DFT results

1. SrCaFeGeO6 (space group P42/mmc, #131): PBEsol+SOC N(E) within ~0.4 eV of EF 0.282 states/eV per atom, largest on-site spin moment 2.984 μB, maximum absolute site-resolved orbital moment m_orb 0.026 μB, ΔE relative to the F-43m configuration -10.84 meV atom⁻¹